DFT results

baddeleyite-type HfO₂, Ca incorporated on the Hf sublattice next to S incorporated on the O sublattice (CaHf–SO)
functional: PBE0
binding energy (positive if they attract) (Ca_Hf(-2) + S_O(+4) → Ca_Hf–S_O(+2)): 2.74 eV
binding energy (positive if they attract) (Ca_Hf(-2) + S_O(+2) → Ca_Hf–S_O(0)): 1.76 eV
binding energy (positive if they attract) (Ca_Hf(-2) + S_O(0) → Ca_Hf–S_O(-2)): 0.38 eV